Compound, System, Method, Remark, "Full-layer coverage, until sites run out or further molecules gain over 0.5 eV less than the first [molecules per nm²]"
bare TiN(100), "inhibitor layer of acetone (bound by acetone → C3H5O* + ½ H2), 1.78 nm² cell", r²SCAN+rVV10, this method missed its lab check on layers' densities and losses, 3.4